Formula	Method	Grain boundary excess volume [angstrom]	Specific resistance γ_R [fΩ m²]
(10-13) Ru GB with O solute occupying the substitutional site with more free volume	r2SCAN	0.783	0.747
Ir Σ5(310) GB with two C interstitials (sites 1 and 2)	r2SCAN	0.694	1.058
Mo Σ3(111) CSL boundary with O solute in interstitial void no. 3 (2-fold simulation cell)	r2SCAN	0.480	0.936
a (21-30) grain boundary in Ru with S in hole 1	r2SCAN	0.578	0.871
a Σ19(331) grain boundary in Cu with C in hole 2	r2SCAN	0.426	0.636
Mo Σ3(111) GB with two S interstitials (sites 1 and 3)	r2SCAN	1.90	1.744
Σ5(210) Cu grain boundary with C at interstitial site 2 and P at the loose substitutional site	r2SCAN	1.75	0.747
Σ3(111) tungsten grain boundary with oxygen segregated to interstitial site 1	r2SCAN	0.450	1.275